First-principles data

| formula | space group | theory | remark | average volume per atom [A^3/atom] |
|---|---|---|---|---|
| monoclinic Fe5O8 | C2/m | DFT-r2SCAN | - | 9.9 |
| rhombohedral LiLuS2 | R-3m | DFT-HSE06 | - | 19.5 |
| orthorhombic TaMn5 | Cmmm | PET-OMat-S (machine-learned potential) | - | 12.4 |
| trigonal Sc2AgAuAl2 | P3 | HISS | - | 18.5 |
| Pb2CdO2Cl2 | C2/m | r²SCAN+rVV10 | - | 21.5 |
| tetragonal Y5NiTe4 | I4/m | vdW-DF3-opt2 | - | 27.5 |
| monoclinic Sr3CaY2O6 | Cm | DFT-HSE06 | - | 15.2 |
| monoclinic Au4In4SnBi3 | Pm | HSEsol | - | 25.1 |
| Mn3C2 | R-3c | PET-OMat-S (machine-learned potential) | - | 9.3 |
| monoclinic ZnSc2SnN4 | Pm | LAK | - | 14.5 |
| CsRbIn2O2 | P1 | SOGGA | - | 25.4 |
| tetragonal BaBi2 | I41/amd | SOGGA | - | 34.5 |
| orthorhombic BaSr3O8 | Immm | r²SCAN+D3(BJ) | - | 14.5 |
| orthorhombic ThCrS3 | Pnma | DFT-PBEsol | not the ground state | 18.4 |
| trigonal HfMo2O8 | P-3m1 | r²SCAN+rVV10 | - | 15.0 |
| triclinic CuAgN2C2O2 | P-1 | SevenNet-l3i5+D3(BJ) (machine-learned potential) | - | 14.5 |